Simulation summary

With r2SCAN+rVV10 shifted to the HSE06 gap, we obtain for monoclinic K₄HI₂Cl (space group P2/m, #10) a lowest photon energy with direct absorption coefficient α_dir ≥ 1 μm⁻¹ of 4.91 eV, a computed onset energy in excess of the band gap Eg of 0.10 eV, a lowest photon energy with direct absorption coefficient α_dir ≥ 10 μm⁻¹ of 5.14 eV, a coefficient of direct absorption for 589 nm light of 0.00 per μm and an ideal solar conversion efficiency of a 0.5 micron thick PV cell without phonon-assisted absorption of 0.0 %.

Calculations on MgBr2·9H2O (space group C2/c) with r2SCAN+rVV10 shifted to the HSE06 gap yield a lowest photon energy with direct absorption coefficient α_dir ≥ 1 μm⁻¹ of 5.94 eV, a computed onset energy in excess of the band gap Eg of 0.11 eV, a lowest photon energy with direct absorption coefficient α_dir ≥ 10 μm⁻¹ of 6.66 eV, a coefficient of direct absorption for 589 nm light of 0.00 per μm and an ideal solar conversion efficiency of a 0.5 micron thick PV cell without phonon-assisted absorption of 0.0 %.